DFT-r2SCAN run on ScSi₂ in P6/mmm, No. 191 finished: electronic density of states near the Fermi level (within about 0.2 eV) = 0.582 states/eV per atom, Fermi velocity averaged over the Fermi surface = 6.416 10⁵ m/s, energy relative to the Cmcm phase = 129.7 meV/atom
r2SCAN-L run on AgCo in R3̄m, No. 166 finished: electronic density of states near the Fermi level (within about 0.2 eV) = 0.644 states/eV per atom, Fermi velocity averaged over the Fermi surface = 4.753 10⁵ m/s, degree of spin polarisation around EF = -57.40 %, largest on-site spin moment = 1.840 Bohr magnetons